- amorphous Ga-Zn-O with Ga:Zn = 5:1, Ga atom (with a share of the trapped electrons; neighbours O at 1.84, 1.84 and 1.87 Å; nearest metal Ga at 2.40 Å; 1.68 Å from the defect) at an O vacancy (charge 0; the missing O was bonded to 2 Ga and 1 Zn; nearest metals Ga at 1.6 Å, Ga at 1.7 Å, Zn at 2.6 Å, Ga at 3.0 Å and Ga at 3.3 Å): r²SCAN (remark: not checked against measurements; a learned potential made the glass; with the core hole its sign may differ) Ga 1s BE shift (initial state only) vs. mean Ga BE of the defect-free film -0.28 eV, initial-state Ga 1s core-level binding energy shift relative to the same atom in the defect-free structure 0.06 eV
- HfZrO4 (space group Pc), gallium dopant on a hafnium site complexed with a vacancy on the oxygen sublattice, on the O site with 2 Hf + 1 Zr neighbours at a mean 2.11 Å, net spin 1 μB at charge -2 and 0 μB at charge -3: DD-r²SCAN + one-dimensional multiphonon theory with HSE06 coupling (remark: it has rearranged away from the named sites; such values missed their lab check badly, and real capture can be far faster) direct nonradiative multiphonon electron capture cross section at T = 300 K, initial charge state -2 4.1e-19 cm²
- baddeleyite-type HfO2, carbon dopant on an oxygen site complexed with a sulfur dopant on an oxygen site, in its lowest form at each charge: r²SCAN (remark: the supercell may bias an open shell's anisotropy; not checked against measurements) dE_f/dε_∥ ((001) biaxial strain, tension positive, charge state +1, EF = E_VBM) -237 meV/%, slope of defect formation energy vs. tensile strain, uniaxial stress along [100], charge +1, Fermi level at the valence band edge -43 meV/%
- β-ZrF4 (100) surface, reaction Zr(acnac)3* + F* → Zr vacancy + ZrF(acnac)3(g) (acnac = 4-iminopent-2-en-2-olate) at a top Zr atom (originally bonded to 6 F), 1.54 nm² cell: rev-vdW-DF2//r²SCAN+rVV10 (remark: not checked against measurements; a state may be metastable; crowded by its periodic images) energy required for desorption of the etch product 2.44 eV
- quartz (SiO2) (space group P3221), boron dopant on a silicon site complexed with a sulfur dopant on an oxygen site, charge 0, spin 1/2, about C1 symmetry, nucleus: O with 1 B at 1.37 Å and 1 Si at 1.60 Å, 2.96 Å from the atom with the most spin: r²SCAN on HSE06 geometries ¹⁷O NQCC -6.13 MHz, net spin within the atom's Voronoi cell 0.028 electrons
- polar orthorhombic (Pca21) Hf0.5Zr0.5O2 with Y on 3.12% of the cation sites and F on 1.56% of the anion sites, stress-free, one quasi-random Zr16Hf15YO63F cell, single domain, axis 1 the long one and 3 along the polarization as counted from fluorite: DFT-LDA (remark: not checked against measurements) C44 90 GPa, C55 95 GPa, C66 133 GPa
- InP, silicon dopant on an indium site complexed with a vacancy on the phosphorus sublattice, charge +1, spin 1/2, about Cs symmetry, nucleus: In with 4 P at 2.54 to 2.60 Å, 4.02 Å from the atom with the most spin: r²SCAN on HSE06 geometries (remark: the isotropic part lacks core polarization; in a test radical the isotropic part was over 25% off the all-electron value) indium-115 isotropic HFC constant 160 MHz, axial hyperfine parameter b for indium-115 (with A∥ = a + 2b) 13.9 MHz
- quartz-type GeO2, hafnium dopant on a germanium site complexed with a hafnium dopant on a germanium site, charge +1, spin 1/2, about C1 symmetry, nucleus: Ge with 4 O at 1.72 to 1.75 Å, 3.68 Å from the atom with the most spin: DD-PBE0 on HSE06 geometries (remark: a lower, rearranged state exists; the sign means little, as η is near 1) e²qQ/h of ⁷³Ge 18.4 MHz
- SiH3 adsorbed at 2.4 (CH3)3CN nm⁻² precoverage on the Si-terminated tetragonal MoSi2(112) surface, 1.65 nm² cell: rev-vdW-DF2 sum of net atomic Bader charges over the adsorbate -0.11 e, change in work function due to adsorption 0.10 eV, highest harmonic vibrational frequency of the adsorbate 2211 cm-1
- perovskite modification of NaTaO3, (111) film at 0% biaxial strain, space group P21/c: r²SCAN+rVV10 (remark: not checked against measurements; functionals give different space groups) strain energy with respect to the stress-free structure 1.7 meV per formula unit, avg. in-plane stress (tensile +, compressive −) -0.7 GPa
- antipolar orthorhombic (Pbca) ZrO2 with Mg on 3.12% of the cation sites, compensating vacancies on 1.56% of the O sites and uncompensated vacancies on 1.56% of the O sites, stress-free, one quasi-random Zr31MgO62 cell: HSE06 on r²SCAN+rVV10 geometries (remark: not checked against measurements) computed electronic band gap (counting any defect levels) 2.36 eV
- AsH3 on the chlorinated rutile TiO2(110) surface carrying 2.6 terminal and 2.6 bridging Cl atoms per nm², coverage 0.87 per nm², intact: RPBE-D3//r²SCAN+rVV10 (remark: not checked against measurements; depends on the slab's thickness) adsorption energy, defined as E(adsorbate/surface) − E(surface) − E(free adsorbate) -0.72 eV
- Ge (Fd-3m) with Ti on 3.12% of the Ge sites (1.4×10²¹ cm⁻³), periodic array of neutral dopants, at the undoped r2SCAN lattice, no spin-orbit coupling, conduction band edge taken at L: r²SCAN (remark: the same calculation in HSE06 missed its lab check; other states lie between the host-like edges; the band edge that is followed isn't the host's outermost in this method) computed Eg(doped) − Eg(undoped), taken between host-like band edges 0.412 eV
- fluorinated α-Al2O3(0001), with 15.3 F per nm², ligand transfer F* + AlCl(CH3)2 → CH3* + AlFCl(CH3), which hands CH3 to a top Al atom (originally bonded to 3 O and 3 F; already with 1 CH3 in place of as many F), 1.37 nm² cell: r²SCAN+rVV10 (remark: not checked against measurements) adsorption energy before reaction (negative if bound) -0.46 eV, ΔE (separated reactants → separated products, most stable surface structure found) 1.28 eV
- β-ZrF4(100) bearing one additional ZrF4 unit, ligand transfer F* + SiCl4 → Cl* + SiFCl3, which hands Cl to the added Zr atom (originally bonded to 6 F; already with 2 Cl in place of as many F), 1.54 nm² cell: ωB97M-V//r²SCAN+rVV10 (remark: r2SCAN+rVV10 missed its lab check on barriers) ΔE‡ relative to the adsorbed state 0.79 eV, ΔETS (relative to the separated reactants) 0.15 eV, energy barrier of the back reaction from the adsorbed products 0.28 eV
- reaction Al(EtCp)(CH3)2* → Al(CH3)2* + (EtCp)* on Al-terminated Ni2Al3(10-11): r²SCAN+rVV10//rev-vdW-DF2 (remark: the same calculation in rev-vdW-DF2 missed its lab check; an adsorbate's ring lies on the surface, and has nearly left its metal) activation energy from the adsorbed reactant 0.02 eV